Crystal; Theory; Nearest surface Si distance from adsorbate Ru [Å]; d_min(Ru_ads-Ru_surf) [Å]; Nearest surface Ru distance from adsorbate C [Å]; Maximum Ru-C bond length within the adsorbate [Å]; d_max(C-C) within the adsorbate [Å]
Ru(cyclo[CCHCHCHCH]) adsorbed on Ru/Si-terminated CsCl-type RuSi(110); rev-vdW-DF2; 2.41; 2.51; 2.08; 2.26; 1.46